First-principles data

| Crystal | Case | Functional | Remark | Forward H/D kinetic isotope effect at 125 °C | Forward H/D kinetic isotope effect at 400 °C |
|---|---|---|---|---|---|
| unsaturated bond on three-coordinate Si (nearest neighbors Ge, O and Si) near the boundary between SiO2 and the (001) face of Si0.5Ge0.5 strained to the lattice parameter of Si | 0.7 Å into the Si0.5Ge0.5 from interface 2, total charge -1, reaction: Si-H + H in a bond of the channel → bare Si + H2 | r²SCAN + harmonic transition-state theory | one path at one site in one model; the bonds that change differ from those named; only H's modes are counted, with one too many at the saddle; no tunnelling; the same calculation in HSE06 missed its lab check | 1.8 | 1.3 |